DFT results

## Bi5SbTe6 [P3m1], -1.5% biaxial strain in the (0001) plane
PBE+D3(BJ) results
volume per atom: 32.8 Å³/atom

## MoTe2, atomically thin sheet
r2SCAN results
VBM depth below vacuum: 5.05 eV

## In2GaAlSe6 [P-6m2]
PBE results
volume per atom: 25.5 Å³/atom

## Ta2W3MoN6 [Amm2], +3% axial strain in the [010] direction
PBEsol results
density of electronic states g(E) within roughly 0.4 eV on either side of the Fermi level: 0.468 states/eV per atom